When monoclinic Co2Rh2IrPt2 (C2/m) is calculated with r2SCAN, the mean Bader basin volume V_Bader of Co is 10.0 Å³, the mean Bader basin volume V_Bader of Rh is 13.9 Å³, the mean Bader basin volume V_Bader of Ir is 15.9 Å³ and the mean Bader basin volume V_Bader of Pt is 16.0 Å³.
When hexagonal VCoIr (P6_3/mmc) is calculated with r2SCAN, the site-averaged V spin moment (incl. induced contributions) is 0.56 μ_B and the site-averaged Co spin moment (incl. induced contributions) is 1.13 μ_B.
We ran r2SCAN on tetragonal CaSc2AlO (P4/mmm) and found that its orbital-resolved DOS at E_F for Ca 3d (eV⁻¹ per Ca atom) is 0.29, its orbital-resolved DOS at E_F for Sc 3d (eV⁻¹ per Sc atom) is 0.98, its orbital-resolved DOS at E_F for Al 3p (eV⁻¹ per Al atom) is 0.022 and its orbital-resolved DOS at E_F for O 2p (eV⁻¹ per O atom) is 0.027.
When half-Heusler TaPtGa is calculated with r2SCAN shifted to the HSE06 gap, the refractive index extrapolated to infinite wavelength is 4.12, the ε_∞ is 17.0, the RI at 589 nm is 5.29, the direct absorption onset at α = 1 μm⁻¹ is 1.66 eV, the calculated blueshift of the absorption onset from the bandgap is 0.01 eV and the direct absorption onset at α = 10 μm⁻¹ is 1.99 eV.
When monoclinic C7H7CuINO2 (P2_1/c) is calculated with r2SCAN with spin–orbit coupling, the spin splitting ΔE_VB is 0.00 meV, the valence-band linear Rashba/Dresselhaus spin-splitting coefficient is 0.00 eV Å, the conduction-band spin splitting is 0.00 meV and the CB spin-splitting coefficient α is 0.00 eV Å.
When tetragonal YRS (YbRh2Si2) (I4/mmm) is calculated with r2SCAN, the orbital-resolved DOS at E_F for Yb 5d (eV⁻¹ per Yb atom) is 0.32, the orbital-resolved DOS at E_F for Yb 4f (eV⁻¹ per Yb atom) is 2.09, the orbital-resolved DOS at E_F for Rh 4d (eV⁻¹ per Rh atom) is 0.25 and the orbital-resolved DOS at E_F for Si 3p (eV⁻¹ per Si atom) is 0.18.
We ran r2SCAN on tetragonal ordered Mg0.5Cd0.5SiAs2 (I-4) and found that its occupation n_4d per Cd atom is 10, its normalized first moment of the occupied Cd 4d projected density of states about the VBM is -8.31 eV, its occupation n_3p per Si atom is 2.4, its occupation n_4s per As atom is 1.6, its normalized first moment of the occupied As 4s projected density of states about the VBM is -10.67 eV and its occupation n_4p per As atom is 4.1.
We ran r2SCAN+rVV10 on monoclinic C12H11ClFeO (P2_1) and found that its E_form is -0.07 eV atom⁻¹.